First-principles data

## ScPd3Zn2 in Cmmm
r2SCAN results
Im ε_inter at ħω = 0.5 eV: 64
Im ε_inter at ħω = 0.75 eV: 37
Im ε_inter at ħω = 1 eV: 27
Im ε_inter at ħω = 1.25 eV: 23
Im ε_inter at ħω = 1.5 eV: 24
Im ε_inter at ħω = 2 eV: 21

## GdMoN3 in C2/c
r2SCAN results
cell volume per atom: 15.0 A^3/atom

## Hf3Zr2Bi2 in C2/m
r2SCAN results
Bi 6p orbital occupancy per atom: 3.6
occupied Bi 6p band centre relative to EF: -3.56 eV

## ordered Zr0.75Ti0.25Se2 in R-3m
r²SCAN+rVV10 results
pressure coefficient of the band gap dE_g/dP: -103 meV/GPa
calculated change in band gap per unit volumetric strain: 2.82 eV
calculated slope of the minimum direct gap vs. ln(V/V0): 2.82 eV
bulk modulus under hydrostatic loading: 27.4 GPa

## C5H6AgNO3 in P21
r²SCAN+rVV10 shifted to the HSE06 gap results
E_onset (direct absorption, α = 1/μm): 4.94 eV
calculated absorption onset relative to the band gap: 0.07 eV
E_onset (direct absorption, α = 10/μm): 5.87 eV
direct absorption coefficient at 589 nm: 0.00 per μm
ideal solar cell efficiency for a 0.5 μm thick absorber with direct absorption only: 0.0 %

## Sn6Br5Cl7 in Amm2
r²SCAN+rVV10 results
mean Sn Bader volume: 23.6 Å³
mean Br Bader volume: 40.7 Å³
mean Cl Bader volume: 34.1 Å³

## RbAuCl2 in R-3m
r²SCAN+rVV10 shifted to the HSE06 gap results
n(0): 1.58
high-frequency dielectric constant ε∞: 2.49
real part of the complex refractive index at 589 nm: 1.60
long-wavelength birefringence: 0.161
birefringence (λ = 589 nm): 0.171
Vd: 38

## Ni4Sn in Imma
r2SCAN results
dNN(Ni–Ni): 2.34 Å
closest Ni–Sn contact distance: 2.57 Å

## CaAgCoCl5 in C2/c
r²SCAN+U+rVV10 results
mean Ag Bader volume: 22.9 Å³
mean Ca Bader volume: 13.3 Å³
mean Co Bader volume: 12.9 Å³
mean Cl Bader volume: 31.3 Å³

## LiUCl4 in I4_1/a
r²SCAN+U shifted to the HSE06 gap results
n(0): 1.83
high-frequency dielectric constant ε∞: 3.36
real part of the complex refractive index at 589 nm: 1.87
long-wavelength birefringence: 0.030
birefringence (λ = 589 nm): 0.036
Vd: 28

## Sc8Se in P-62m
r2SCAN results
Im ε_inter at ħω = 3 eV: 9.1
Im ε_inter at ħω = 5 eV: 5.4

## CuAu in Pm-3m
r2SCAN results
intraband plasma frequency: 9.09 eV
rms Fermi velocity ⟨v_F²⟩^(1/2): 12.9 ×10⁵ m/s
interconnect figure of merit ρλ: 7.71 ×10⁻¹⁶ Ω m²

## Ni7GaBi2As2 in I4/mmm
r2SCAN results
intraband plasma frequency: 4.28 eV
rms Fermi velocity ⟨v_F²⟩^(1/2): 5.42 ×10⁵ m/s
interconnect figure of merit ρλ: 15.9 ×10⁻¹⁶ Ω m²
smallest principal plasma frequency: 2.52 eV
largest intraband plasma frequency: 4.93 eV
product of bulk resistivity and mean free path (ρ0λ) along the optimal axis: 12.2 ×10⁻¹⁶ Ω m²

## Ba3NiRuIrO9 in P-3m1
r²SCAN+U results
intraband plasma frequency: 0.57 eV
rms Fermi velocity ⟨v_F²⟩^(1/2): 0.73 ×10⁵ m/s
interconnect figure of merit ρλ: 118 ×10⁻¹⁶ Ω m²
smallest principal plasma frequency: 0.19 eV
largest intraband plasma frequency: 0.69 eV
product of bulk resistivity and mean free path (ρ0λ) along the optimal axis: 83.2 ×10⁻¹⁶ Ω m²

## MnNp2N3 in Immm
r2SCAN results
intraband plasma frequency: 1.46 eV
rms Fermi velocity ⟨v_F²⟩^(1/2): 1.97 ×10⁵ m/s
interconnect figure of merit ρλ: 54.0 ×10⁻¹⁶ Ω m²
smallest principal plasma frequency: 1.26 eV
largest intraband plasma frequency: 1.66 eV
product of bulk resistivity and mean free path (ρ0λ) along the optimal axis: 50.9 ×10⁻¹⁶ Ω m²

## cubic double perovskite barium gadolinium niobate
r²SCAN + SOC results
gadolinium orbital moment m_orb for S ∥ a: 0.012 Bohr magnetons

## K3Mg2F7 in I4/mmm
r²SCAN + SOC results
spin splitting of the valence band: 0.00 meV
spin-splitting parameter α of the valence band: 0.00 eV Å
CB spin splitting: 0.00 meV
spin-splitting coefficient α for conduction electrons: 0.00 eV Å

## GaMoO3 in C2/c
r²SCAN+U results
shear modulus: 42.4 GPa
tensile modulus: 116 GPa
Poisson's ratio (μ): 0.37
D_calc: 5.46 g cm⁻³
bulk modulus under hydrostatic loading: 148 GPa
universal anisotropy factor AU: 1.5

## C8H8BiCl3N4 in P-1
r²SCAN+rVV10 results
mean Bi Bader volume: 20.1 Å³
mean C Bader volume: 9.8 Å³
mean N Bader volume: 14.4 Å³
mean H Bader volume: 6.0 Å³
mean Cl Bader volume: 33.1 Å³

## Pb(H2SO4)(HSO4)2 in P-1
r²SCAN+rVV10 results
energy above the ground-state hull: 5 meV atom⁻¹
atomization energy per atom: 4.14 eV atom⁻¹
D_calc: 3.51 g cm⁻³
heat of formation with spin-orbit effects included: -1.331 eV atom⁻¹

## BaNiAl4 in Cmcm
r2SCAN results
K0: 60 GPa

## Rb5PSe4Cl2 in Amm2
r²SCAN+rVV10 shifted to the HSE06 gap results
n (E ∥ a, λ = 589 nm): 1.88
refractive index along the b axis at 589 nm: 1.89
refractive index for 589 nm light polarised parallel to the c-axis: 1.88

## Ac3Cu2MnO9 in P-3m1
HSE06 results
calculated electronic band gap: 1.03 eV

## TlCuZrS3 in Cmcm
r2SCAN results
shear modulus: 26.9 GPa
tensile modulus: 67.7 GPa
Poisson's ratio (μ): 0.26
D_calc: 5.81 g cm⁻³
bulk modulus under hydrostatic loading: 43.2 GPa
universal anisotropy factor AU: 1.9

## Cs2KSnBr6 in I4/m
r²SCAN+rVV10 results
Sn spin moment magnitude (with SOC): 0.24 Bohr magnetons

## Zr2IrZn in Amm2
r2SCAN results
cell volume per atom: 18.6 A^3/atom

## Li4TlBiO6 in C2
r²SCAN + SOC results
spin splitting of the valence band: 8 meV
spin-splitting parameter α of the valence band: 0.06 eV Å
CB spin splitting: 0.00 meV

## Ca3Mg7Ag4 in C2/m
r2SCAN results
450 nm reflectance: 75 %
550 nm reflectance: 83 %
633 nm reflectance: 85 %
650 nm reflectance: 85 %

## TiRhAu2 in P4/nmm
r2SCAN results
optical dielectric constant (real part, 633 nm): 12
ε2 at 633 nm: 26

## FrGdCdSe3 in Cmcm
r²SCAN+rVV10 results
m*_DOS (electrons): 13 m₀
effective density of states at the conduction band edge at 300 K: 1.2e+21 cm⁻³
spacing of the two lowest conduction bands in the spin channel of the CBM: 0.00 eV
hole effective mass mp*: 0.98 m₀
m*_DOS,h: 1.4 m₀
valence-band effective DOS at 300 K: 4.4e+19 cm⁻³

## tetragonal potassium azide in I4/mcm
r2SCAN results
electron band mass: 1.20 m₀

## RhPd5Al6 in Cmmm
r2SCAN results
closest Rh–Al contact distance: 2.60 Å
closest Pd–Al contact distance: 2.62 Å